| crystal | symmetry | functional | bulk modulus [GPa] |
|---|---|---|---|
| La₃Rh₂PtSn₃ | #189 | DFT (PBEsol) | 107 |
| Cs2PtCl2Br2 | Pmm2 | hybrid DFT (HSE06) | 9 |
| Ag₅Te₂S | #15 | PET-OMAD-S (machine-learned potential) | 35 |
| ordered Sb₂S₁.₅Te₁.₅ | #10 | MACE-MPA-0+D3(BJ) (machine-learned potential) | 31 |